- the reaction SiHF* → SiH* + F* on Si/Ti-terminated Ti5Si3(0001): RPBE//rev-vdW-DF2 (remark: not checked against measurements; the program warned about an electronic state) Δ_rE for separately adsorbed species -0.76 eV
- Si(100)-(2×1):OH,H (1 OH + 1 H per dimer, all OH on one side of the row), reaction O-H* + O-SiH3* → (O)2SiH2* + H2 (later ligand exchange; following O-H* + SiH3(NiPr2) → O-SiH3* + HNiPr2; the grafted Si is bonded to one O of the surface), simulation cell of area 1.18 nm²: RPBE//r2SCAN+rVV10 (remark: not checked against measurements; may be largely strain) reaction energy to the separated products -0.55 eV, reaction energy to the adsorbed products, before desorption -0.51 eV, volatile by-product desorption energy -0.04 eV
- decomposition of surface-bound N2 to 2 surface-bound nitrogen atoms on the Rh(100) facet: rev-vdW-DF2 (remark: not checked against measurements) Δ_rE for separately adsorbed species -0.43 eV
- Si2N2O (amorphous, surface groups per nm²: 1.7 NH2, 3.4 OH, 3.4 NH), etch step (*O)2Si(OH)2 + H2O(g) + H2O(g) → (*O)Si(OH)3 + *OH + H2O(g) (H2O breaking the Si-O back bond, with a second H2O as the proton's relay; once the site has reacted with 1 H2O), reaction site: Si, initial bonds to O: 1.61, 1.62, 1.64 and 1.65 Å, bond broken: 1.65 Å, cell area: 1.18 nm²: r2SCAN+rVV10 (remark: not checked against measurements; its edge-sharing tetrahedra may be unusually reactive; one patch of a glass that a learned potential made; one site of one small amorphous model; the reference surface relaxed to a lower form; the surface is metastable, as it has a lower form) ΔE (separated reactants → separated products) -0.85 eV, ΔE (separated reactants → adsorbed products) -1.32 eV
- Co(acac)2 + O → Co(acac) + CH3C(O)2CHC(CH3)O, all adsorbed on Co(0001), acac: acetylacetonate: optB88-vdW//rev-vdW-DF2 (remark: this method puts whole depositions too far uphill) Δ_rE for separately adsorbed species 1.14 eV
- otherwise clean GaAs(001)-β2(2×4), reaction H2(g) + CH3* → H* + CH4(g) (exchange with a surface group; the molecule's H atom bonds to the surface group's C atom, and the rest of the molecule stays on the surface) at a surface Ga atom at the trench's edge, a neighbouring As bears H, 2.55 nm² cell: r2SCAN+rVV10 (remark: not checked against measurements) ΔE_rxn from the separated reactants to the separated products 0.21 eV, overall reaction energy at the best site found, separated reactants to separated products -0.27 eV, ΔE_rxn from the separated reactants to the adsorbed products, prior to desorption -0.03 eV
- surface reaction CH3OH(ads) + I(ads) → CH3O(ads) + HI(ads) on Mo(321) bearing 5.4 preadsorbed I per nm², A = 1.11 nm²: RPBE//rev-vdW-DF2 (remark: not checked against measurements) Δ_rE for separately adsorbed species -0.14 eV
- LiF(100), ligand transfer F* + SnCl2 → Cl* + SnFCl, which hands Cl to a top Li atom (originally bonded to 5 F), 1.18 nm² cell: rev-vdW-DF2//r2SCAN+rVV10 (remark: not checked against measurements; the product has a lower form) ΔE_rxn (separated reactants → separated products) 2.06 eV
- the reaction Ni(tmeda)(C2H5)Cl* + H* → Ni(tmeda)Cl* + C2H6* on Ni(111), tmeda: tetramethylethylenediamine: r2SCAN+rVV10//rev-vdW-DF2 (remark: this method puts whole depositions too far uphill) Δ_rE for separately adsorbed species -0.80 eV
- reaction Ni(dmap)2* → Ni(dmap)* + dmap* on Ni/Si-terminated NiSi(010) (axes b < a < c), dmap: 1-dimethylamino-2-propoxide: optB88-vdW//rev-vdW-DF2 (remark: this method puts whole depositions too far uphill) Δ_rE for separately adsorbed species -2.00 eV
- β-Si3N4(0001) with surface group densities of 6.0 nm⁻² for NH2 and 6.0 nm⁻² for NH, etch step (*N)2(*NH)Si(CH3) + HCl(g) → (*N)2(*NH)SiCl + CH4(g) (HCl replacing CH3), in-plane cell area of 1.50 nm²: HSE06-D3(BJ)//r2SCAN+rVV10 with a CCSD(T) cluster correction (remark: not checked against measurements) ΔE (separated reactants → separated products) -1.25 eV, ΔE (separated reactants → adsorbed products) -1.40 eV, desorption energy E_des of the volatile product 0.14 eV
- densified SiO2 glass, reaction Si-O + HCl → Si-Cl + H-O of one molecule with one Si-O bond, one bond selected for low E_product, r = 1.65 Å, θ(Si–O–Si) = 123°, nearest neighbors of attacked Si: 4 O, of leaving O: 2 Si: rev-vdW-DF2 on r2SCAN+rVV10 geometries (remark: the same calculation in r2SCAN+rVV10 missed its lab check on reaction energies; the glass is a bond-switching model) ΔE_r with respect to the isolated gas molecule and the empty glass host (exothermic if < 0) -0.04 eV
- SiBr(CH3)2* dissociation into SiBrCH3* and CH3* on W(110): rev-vdW-DF2 (remark: not checked against measurements) Δ_rE for separately adsorbed species 0.11 eV
- reaction Mo((CH3)3CN)(N(CH3)2)* → Mo((CH3)3CN)* + N(CH3)2* on Mo/Si-terminated tetragonal MoSi2(110): optB88-vdW//rev-vdW-DF2 (remark: this method puts whole depositions too far uphill) Δ_rE for separately adsorbed species 1.20 eV
- elementary step AlH3I* → AlH3* + I* on the Al/Cu-terminated θ-CuAl2(101) surface: rev-vdW-DF2 (remark: this method puts whole depositions too far uphill) Δ_rE for separately adsorbed species -0.32 eV
- decomposition of CH3CH2I* to C2H5* + I* on the (0001) surface of ruthenium precovered with ethylbenzene at 1.3 molecules per square nanometer, 1.59 nm² cell, PhEt: ethylbenzene: RPBE//rev-vdW-DF2 (remark: not checked against measurements) Δ_rE for separately adsorbed species -1.24 eV
- hydroxylated anatase TiO2(001) (4.7 terminal OH nm⁻²), reaction O-H* + TiCp(NMe2)3 → O-Ti(NMe2)3* + CpH (first ligand exchange), surface supercell of 1.28 nm²: r2SCAN+rVV10 (remark: not checked against measurements) ΔE_rxn from the separated reactants to the separated products -0.64 eV, overall reaction energy at the best site found, separated reactants to separated products -0.97 eV
- splitting of H2* into 2 H* on Si-terminated NiSi2(111) with Cl precoverage of 7.8 per nm², A = 1.15 nm²: optB88-vdW//rev-vdW-DF2 (remark: not checked against measurements) Δ_rE for separately adsorbed species 0.41 eV
- the reaction IrF* + H* → Ir* + HF* on Ir(100): r2SCAN+rVV10//rev-vdW-DF2 (remark: this method puts whole depositions too far uphill) Δ_rE for separately adsorbed species 1.70 eV
- SiH3Cl* → SiH3* + Cl* on the Si-terminated Mo3Si(110) surface with 3.7 PF3/nm² preadsorbed, A = 1.35 nm²: r2SCAN+rVV10//rev-vdW-DF2 (remark: not checked against measurements; the layer rearranges into a higher form than its reference, and a lower one may exist) Δ_rE for separately adsorbed species 0.02 eV
- reaction Ni(iPr-dad)* → Ni(CH3CH(CH3)NCHCHNC(CH3)CH3)* + H* on Al-terminated Ni2Al3(10-11), iPr-dad: 1,4-diisopropyl-1,4-diazabutadiene: RPBE//rev-vdW-DF2 (remark: this method puts whole depositions too far uphill) Δ_rE for separately adsorbed species 0.42 eV
- Si0.5Ge0.5(100)-(2×1), with one F on each dimer atom, etch step (*Ge)(*Si)SiF2 + H(g) → (*Ge)SiHF2 + *Si• (H• breaking the Si-Si back bond; once the site has reacted with 1 F2), at a site with one Si that starts bonded to F at 1.59, F at 1.59, Si at 2.34 and Ge at 2.38 Å, whose 2.34 Å bond breaks, 1.22 nm² cell: HSE06-D3(BJ)//r2SCAN+rVV10 with a ωB97M-V cluster correction (remark: not checked against measurements; one random arrangement of the alloy) E_rxn (product minus isolated reactants) -1.35 eV
- reaction Hf(CH3O)(MeCp)2(CH3)* + H* → Hf(CH3O)(MeCp)2* + CH4* on Si-terminated HfSi(210) (axes b < c < a): optB88-vdW//rev-vdW-DF2 (remark: this method puts whole depositions too far uphill) Δ_rE for separately adsorbed species -0.80 eV
- amorphous La2Si2O7, reaction Si-O + H2 → Si-H + H-O of one molecule with one Si-O bond, at one 1.61 Å bond picked as typical, with the attacked Si bonded to 4 O, and the leaving O to 1 Si and 2 La at angles of 100° and 143° to the bond: r2SCAN+rVV10 (remark: this method missed its lab check on reaction energies; a learned potential made the glass; other bonds change too; the search is unsure in glasses with a metal; the attacked bond doesn't fully break) ΔE_r with respect to the isolated gas molecule and the empty glass host (exothermic if < 0) 1.09 eV